r2SCAN meta-GGA run on La3CoCu (P-1, #2) finished: electron occupation of the 5d subshell per lanthanum atom = 2.3, normalized first moment of the occupied La 5d projected density of states about E_F = -1.54 eV, electron occupation of the 4f subshell per lanthanum atom = 0.2, normalized first moment of the occupied La 4f projected density of states about E_F = -1.41 eV, electron occupation of the 3d subshell per cobalt atom = 7.9, normalized first moment of the occupied Co 3d projected density of states about E_F = -1.75 eV
r2SCAN meta-GGA run on NiSiSb (P2_1/c, #14), 121Sb Mössbauer spectrum finished: Sb isomer shift relative to InSb = -0.42 mm/s, Sb quadrupole coupling constant = -4.36 mm/s, EFG V_zz (Sb) = 9.94 ×10²¹ V/m², antimony electric field gradient (EFG) asymmetry parameter = 0.38
r2SCAN meta-GGA run on Ba2IrAuC (P4/mmm, #123) finished: visible light transmittance of a 10 nm film = 45 %, width of the hyperbolic region = 0.09 eV, average interband contribution to Im(ε) in the 800–2500 nm range = 6.3
r2SCAN meta-GGA run on Y2Zn5Al3 (P-4m2, #115) finished: ε_2^inter(3 eV) = 19, ε_2^inter(5 eV) = 6.8
r2SCAN+rVV10 run on La5P4O (I4) finished: ε_2^inter(0.5 eV) = 11, ε_2^inter(0.75 eV) = 3.5, ε_2^inter(1 eV) = 1.4, ε_2^inter(1.25 eV) = 1.1, ε_2^inter(1.5 eV) = 3.3, ε_2^inter(2 eV) = 6.7
r2SCAN meta-GGA run on ScZrPt4Si2 (Amm2, #38) finished: electron occupation of the 3p subshell per silicon atom = 3.0, normalized first moment of the occupied Si 3p projected density of states about E_F = -4.86 eV
r2SCAN+rVV10 run on TlPb2Br5 (thallium dilead pentabromide) (I4/mcm, #140) finished: E above hull = 0.0 meV atom⁻¹, cohesive energy (E_coh) = 3.04 eV per atom, ρ = 6.89 g/cm³, formation enthalpy with spin-orbit coupling = -0.954 eV per atom
r2SCAN meta-GGA run on Pd6AgBi2 (C2/m, #12) finished: average volume of palladium atoms by Bader partitioning = 16.9 Å³, average volume of silver atoms by Bader partitioning = 16.4 Å³, average volume of bismuth atoms by Bader partitioning = 19.4 Å³